{"compound": "Ni3Si (nickel silicide)", "space_group": "Pm-3m, no. 221", "system": "anti-site disordering, S = 0.74, where S = 1 is full order and S = 0 a random alloy, magnetic moments started ferromagnetic", "method": "DFT-PBEsol", "root-mean-square displacement of the atoms from their lattice sites [Å]": 0.11, "largest principal strain against the perfect crystal at equal volume (in any cell, uncertain by up to 2 points) [%]": 0.8}